We ran harmonic transition-state theory on r²SCAN+rVV10//rev-vdW-DF2 on the reaction Rh(EtCp)(chd)* → Rh(EtCp)* + chd* on Rh(211) precovered with 7.9 O per nm² (1.78 nm² cell, chd: 1,3-cyclohexadiene) (remark: the same calculation in rev-vdW-DF2 missed its lab check on clean surfaces' barriers; the layer rearranges into a higher form than its reference, and a lower one may exist; an adsorbate's ring lies on the surface, and has nearly left its metal; the slab's lower magnetic state isn't used; may be too fast, as any rise to the separated fragments isn't counted) and found that its log10 of the forward rate constant in s⁻¹ at 200 °C is 11.0, its log10 of the forward rate constant in s⁻¹ at 300 °C is 11.4 and its log10 of the forward rate constant in s⁻¹ at 400 °C is 11.6.
We ran harmonic transition-state theory on r²SCAN+rVV10//rev-vdW-DF2 on the reaction IrCp(CO)2* → Ir(cyclo[CCHCHCHCH])(CO)2* + H* on Ir(111) precovered with 5.6 CO per nm² (cell cross-section 1.61 nm^2) (remark: the same calculation in rev-vdW-DF2 missed its lab check on clean surfaces' barriers; an adsorbate's ring lies on the surface, and has nearly left its metal; may be too fast, as any rise to the separated fragments isn't counted) and found that its log10 of the forward rate constant in s⁻¹ at 200 °C is 8.5, its log10 of the forward rate constant in s⁻¹ at 300 °C is 9.4 and its log10 of the forward rate constant in s⁻¹ at 400 °C is 10.1.
When the reaction Ru(C6H6)(chd)* → Ru(cyclo[CCHCHCHCHCH])(chd)* + H* on Ru(10-15) precovered with 11.8 H per nm² (1.69 nm² cell, chd: 1,3-cyclohexadiene) is calculated with harmonic transition-state theory on r²SCAN+rVV10//rev-vdW-DF2 (remark: the same calculation in rev-vdW-DF2 missed its lab check on clean surfaces' barriers; an adsorbate's ring lies on the surface, and has nearly left its metal; may be too fast, as any rise to the separated fragments isn't counted), the log10 of the forward rate constant in s⁻¹ at 200 °C is 5.3, the log10 of the forward rate constant in s⁻¹ at 300 °C is 6.7 and the log10 of the forward rate constant in s⁻¹ at 400 °C is 7.7.